When the reaction Al(MeCp)I* → AlI* + (MeCp)* on Al-terminated D023-ZrAl3(110) is calculated with RPBE//rev-vdW-DF2, the forward activation barrier from the adsorbed reactant is 0.44 eV.

We ran rev-vdW-DF2 on the reaction AlH2(Me-amd)* → AlH(Me-amd)* + H* on Al/Cu-terminated η2-CuAl(001) (axes b < c < a) (Me-amd: N,N'-dimethylacetamidinate) (remark: this method missed its lab check; the barrier may be too low, as DFT didn't follow the whole path) and found that its forward activation barrier from the adsorbed reactant is 0.58 eV and its apparent activation barrier, referenced to the gas-phase reactant is -1.78 eV.

When the reaction HF* → F* + H* on Ru/Si-terminated CsCl-type RuSi(110) precovered with 14.4 F per nm² (supercell area of 0.97 nm²) is calculated with optB88-vdW//rev-vdW-DF2 (remark: the same calculation in rev-vdW-DF2 missed its lab check on clean surfaces' barriers; the surface itself rearranges; the layer rearranges into a lower form than its reference; an adsorbed state may be short-lived; the layer has a lower arrangement that the search missed; counts from the reactant's rearranged layer; the search may have missed a lower arrangement of the layer; may include a further rebuilding of the surface; the layer is metastable), the forward activation barrier from the adsorbed reactant is 1.59 eV.

We ran RPBE//rev-vdW-DF2 on the dissociation of adsorbed H2 into 2 H adatoms on Ru(0001) with PF3 preadsorbed at 2.9 nm⁻² (supercell area of 1.02 nm²) and found that its forward activation barrier from the adsorbed reactant is 0.05 eV, its Ea of the reverse step, with the products adsorbed apart as the reference is 0.67 eV, its apparent activation barrier, referenced to the gas-phase reactant is -0.23 eV and its transition-state energy relative to that on the clean surface, both referenced to the gas phase is 0.02 eV.

We ran r²SCAN+rVV10//rev-vdW-DF2 on the MoOCl3–Cl bond-breaking step MoOCl4* → MoOCl3* + Cl* on Si-terminated Mo3Si(110) with 3.0 N(CH3)2 nm⁻² preadsorbed (supercell area of 1.35 nm²) (remark: the same calculation in rev-vdW-DF2 missed its lab check on clean surfaces' barriers; the layer rearranges into a higher form than its reference, and a lower one may exist) and found that its forward activation barrier from the adsorbed reactant is 0.18 eV, its apparent activation barrier, referenced to the gas-phase reactant is -3.27 eV and its transition-state energy relative to that on the clean surface, both referenced to the gas phase is 0.34 eV.

When the elementary step HCHO* → CH2* + O* on Cl-covered Rh(111) with 6.0 preadsorbed Cl atoms per nm² (supercell area of 1.01 nm²) is calculated with optB88-vdW//rev-vdW-DF2 (remark: the same calculation in rev-vdW-DF2 missed its lab check on clean surfaces' barriers), the forward activation barrier from the adsorbed reactant is 1.30 eV, the Ea of the reverse step, with the products adsorbed apart as the reference is 1.11 eV, the apparent activation barrier, referenced to the gas-phase reactant is 0.58 eV and the transition-state energy relative to that on the clean surface, both referenced to the gas phase is 0.61 eV.

When the reaction HCOOH* → COOH* + H* on Mo(110) precovered with 4.5 N(CH3)2 per nm² (1.12 nm² cell) is calculated with r²SCAN+rVV10//rev-vdW-DF2 (remark: the same calculation in rev-vdW-DF2 missed its lab check on clean surfaces' barriers; the layer rearranges into a higher form than its reference, and a lower one may exist), the forward activation barrier from the adsorbed reactant is 0.25 eV, the Ea of the reverse step, with the products adsorbed apart as the reference is 1.05 eV and the transition-state energy relative to that on the clean surface, both referenced to the gas phase is 0.58 eV.

When the reaction AlCl2* → AlCl* + Cl* on Al-terminated Ni2Al3(10-11) is calculated with r²SCAN+rVV10//rev-vdW-DF2 (remark: the same calculation in rev-vdW-DF2 missed its lab check), the forward activation barrier from the adsorbed reactant is 0.09 eV.

When the reaction Ir(acac)(CO)2* → Ir(CO)2* + acac* on Ir(100) (acac: acetylacetonate) is calculated with rev-vdW-DF2 (remark: this method missed its lab check; it probably has a faster way to split; only an estimate, as no saddle converged), the forward activation barrier from the adsorbed reactant is 0.56 eV and the apparent activation barrier, referenced to the gas-phase reactant is -2.91 eV.

We ran RPBE//rev-vdW-DF2 on the reaction TaCl5* → TaCl4* + Cl* on Al-terminated Al3Ta(110) precovered with 4.3 I per nm² (1.4 nm² cell) (remark: the reactant is unbound in this method, so this means little; the top lies below the separated reactants or products) and found that its forward activation barrier from the adsorbed reactant is 0.30 eV.

When SiH2Cl(ads) → SiH2(ads) + Cl(ads) on Ti5Si3(0001) with mixed Si/Ti termination is calculated with rev-vdW-DF2 (remark: this method missed its lab check; the program warned about an electronic state; the barrier may be too low, as DFT didn't follow the whole path), the forward activation barrier from the adsorbed reactant is 0.42 eV.

We ran optB88-vdW//rev-vdW-DF2 on the reaction RuCp2* → Ru(Cp)* + (Cp)* on Al-terminated RuAl(100) precovered with 22.3 Ru per nm² (supercell area of 1.61 nm²) (remark: the same calculation in rev-vdW-DF2 missed its lab check on clean surfaces' barriers; an adsorbate's ring lies on the surface, and has nearly left its metal; it may split as it lands; the program warned about an electronic state; the search may have missed a lower arrangement of the layer) and found that its forward activation barrier from the adsorbed reactant is 0.05 eV.

When the reaction Si2H6* → SiH3SiH2* + H* on Si-terminated C54-TiSi2(111) precovered with 1.7 C6H6 per nm² (1.82 nm² cell) is calculated with r²SCAN+rVV10//rev-vdW-DF2 (remark: the same calculation in rev-vdW-DF2 missed its lab check on clean surfaces' barriers; an adsorbed state may be short-lived; it may split as it lands), the forward activation barrier from the adsorbed reactant is 0.11 eV.

When adsorbed Si3H8 → adsorbed SiH3SiH2SiH2 + adsorbed H on Co/Si-terminated CoSi(100) bearing 2.6 acac ligands per nm² (1.56 nm² cell, acac: acetylacetonate) is calculated with r²SCAN+rVV10//rev-vdW-DF2 (remark: the same calculation in rev-vdW-DF2 missed its lab check on clean surfaces' barriers; an adsorbate has partly split; it may split as it lands; the slab's lower magnetic state isn't used), the forward activation barrier from the adsorbed reactant is 0.78 eV.

We ran rev-vdW-DF2 on the reaction HCl* → Cl* + H* on Si-terminated IrSi(011) (axes b < a < c) precovered with 5.1 OH per nm² (supercell area of 1.57 nm²) (remark: this method missed its lab check on clean surfaces' barriers) and found that its forward activation barrier from the adsorbed reactant is 0.14 eV, its Ea of the reverse step, with the products adsorbed apart as the reference is 0.84 eV and its transition-state energy relative to that on the clean surface, both referenced to the gas phase is -0.04 eV.

When SiClF2(ads) → SiF2(ads) + Cl(ads) on tetragonal MoSi2(110) (Mo/Si termination) is calculated with rev-vdW-DF2 (remark: this method missed its lab check), the forward activation barrier from the adsorbed reactant is 0.05 eV.

We ran RPBE//rev-vdW-DF2 on the dissociation of adsorbed cyclo[C(CH2CH3)(SiCl2)CHCHCHCH] into adsorbed EtCp and SiCl2 on the Co/Si-terminated (110) surface of CoSi2 and found that its forward activation barrier from the adsorbed reactant is 0.53 eV.

When the reaction SiHBr3* → SiBr3* + H* on Si-terminated HfSi(210) (axes b < c < a) is calculated with optB88-vdW//rev-vdW-DF2 (remark: the same calculation in rev-vdW-DF2 missed its lab check; it probably has a faster way to split), the forward activation barrier from the adsorbed reactant is 0.00 eV and the apparent activation barrier, referenced to the gas-phase reactant is -2.04 eV.

When the reaction Cu(cyclo[CCH2CH2CHCHCH2CH2CH])* → Cu* + cyclo[CCH2CH2CHCHCH2CH2CH]* on Al/Cu-terminated θ-CuAl2(101) is calculated with r²SCAN+rVV10//rev-vdW-DF2 (remark: the same calculation in rev-vdW-DF2 missed its lab check; the saddle has no imaginary mode on a rigid slab; the saddle is mainly another motion than the bond's breaking), the forward activation barrier from the adsorbed reactant is 0.19 eV.

We ran rev-vdW-DF2 on the reaction HfH(cyclo[CCHCHCHCH])CpCl* → HfH(cyclo[CCHCHCHCH])(Cp)* + Cl* on Hf/N-terminated HfN(100) (remark: this method missed its lab check) and found that its forward activation barrier from the adsorbed reactant is 0.27 eV.

We ran RPBE//rev-vdW-DF2 on the reaction SiCl4* → SiCl3* + Cl* on Ni/Si-terminated NiSi(111) precovered with 1.3 iPr-amd per nm² (1.54 nm² cell, iPr-amd: N,N'-diisopropylacetamidinate) (remark: DFT didn't follow the whole path; the reactant is unbound in this method, so this means little) and found that its forward activation barrier from the adsorbed reactant is 1.54 eV.

When the reaction TiO(CH3CH(CH3)O)2* → TiO(CH3CH(CH3)O)* + CH3CH(CH3)O* on N/Ti-terminated TiN(100) is calculated with r²SCAN+rVV10//rev-vdW-DF2 (remark: the same calculation in rev-vdW-DF2 missed its lab check), the forward activation barrier from the adsorbed reactant is 1.98 eV.

We ran rev-vdW-DF2 on the reaction Al(CH3)2Cl* → Al(CH3)Cl* + CH3* on Al/Ni-terminated NiAl(110) precovered with 1.2 iPr-dad per nm² (1.64 nm² cell, iPr-dad: 1,4-diisopropyl-1,4-diazabutadiene) (remark: this method missed its lab check on clean surfaces' barriers) and found that its forward activation barrier from the adsorbed reactant is 0.45 eV and its apparent activation barrier, referenced to the gas-phase reactant is -0.93 eV.

We ran rev-vdW-DF2 on the reaction Pt(CH3)2(Cp)* → Pt(CH3)2* + (Cp)* on Si-terminated PtSi(011) (axes b < a < c) (remark: this method missed its lab check; the barrier may be too low, as DFT didn't follow the whole path) and found that its forward activation barrier from the adsorbed reactant is 0.25 eV.